rhombohedral indium gallium zinc oxide (R3m), cerium-on-indium substitution, ordered model, q = +1 by r2SCAN -> off-center displacement of Ce 0.05 Å